DFT results

Q: What does r²SCAN give for F-43m 3C-SiC with 1.56% Al occupancy of the C site (7.6×10²⁰ cm⁻³) (periodically doped with neutral impurities, r2SCAN cell parameters from before doping, excluding SOC) (remark: not checked against measurements)?
A: The Al share of the CB edge is 1.4 % and the conduction band edge spin splitting (minority minus majority) is 0.012 eV.

Task: estimate the HSE06 on r2SCAN geometries result for 4H-SiC:Al (P63mc, [Al] = 1.3×10²¹ cm⁻³, 2.78% of C sites) (ordered array of neutral impurities on quasi-cubic (k) sites, 4 nearest-neighbor Si, pure host's r2SCAN lattice, local symmetry 3m, spin-orbit coupling neglected) (remark: not checked against measurements; another form is close in energy, and other methods may prefer it).
Answer: Al share of the CB edge 1.7 % and conduction band edge spin splitting (minority minus majority) 0.024 eV